Simulation summary

compound  symmetry  theory  remark  total magnetic moment per atom [Bohr magnetons per atom]
Fe7Co  Im-3m, cubic  r2SCAN  -  2.5
B33 HfPt  Cmcm  r2SCAN  -  0.0
YMoF6  R-3, rhombohedral  r²SCANh  -  0.0
Ni6O7  R-3, rhombohedral  r2SCAN  the magnetic order is undecided  0.2
Sr2ThO4  Pbam  r2SCAN  -  0.0
YMgSn  I4/mmm, tetragonal  r2SCAN  -  0.0
Rb4NaNb5O15  Pm, monoclinic  r²SCANh  -  0.0
La12Co5Ru  C2/m, monoclinic  r²SCAN+rVV10  -  0.0
Ir5Ge7  I4mm, tetragonal  r2SCAN  -  0.0
Tm2CdPb3  Cmmm  r2SCAN  4f moments left out  0.0
Y6Ga2Al  Pnma, orthorhombic  r2SCAN  the magnetic order is undecided  0.3
BaGa2GeS6  P1, triclinic  r²SCAN+rVV10  -  0.0
rock-salt YSe  Fm-3m, cubic  r2SCAN  -  0.0
Ca2Pt7InP3  I-4m2, tetragonal  r2SCAN  -  0.0
K3TbF6  P2_1/c, monoclinic  r2SCAN  4f moments left out  0.0
ScGaS3  Cmc2_1, orthorhombic  HSE06+D3  -  0.0